First-principles data

Within ωB97M-V/C-PCM//B3LYP-D4, the cleavage of the Si–O bond by aqueous OH⁻ in the SiF3-OSi(OSiH3)3 cluster model of SiO2 (3 extra explicit H2O, [etchant] = 1 M, associative pathway) (remark: this method missed its lab check; no saddle was found, so a constrained structure stands in for it) is found to have a ΔG at 25 °C from the separated reactants to the first transition state (Si–O bond formation with hydrogen transfer) of 41.0 kJ mol⁻¹.

An O atom (neighbours Ga at 1.83 Å (which has 4 O), Ga at 1.85 Å (3 O), Zn at 1.97 Å (4 O); 2.92 Å from the defect) at an O vacancy (charge +1; the missing O was bonded to 1 In, 1 Ga and 2 Zn; nearest metals Ga at 1.8 Å, Zn at 2.0 Å, In at 2.5 Å, Zn at 2.6 Å and Ga at 3.2 Å) in amorphous indium gallium zinc oxide with an atomic ratio of In:Ga:Zn = 1:1:4 was studied in LAK on r²SCAN geometries (remark: not checked against measurements; a learned potential made the glass; this form is never the stable one in HSE06), where its isotropic component of the ¹⁷O hyperfine tensor equals -29.1 MHz, its principal value of A(¹⁷O) with the smallest magnitude equals -17.7 MHz, its principal ¹⁷O hyperfine coupling constant of intermediate magnitude equals -17.9 MHz and its principal ¹⁷O hyperfine coupling constant of largest magnitude equals -51.6 MHz.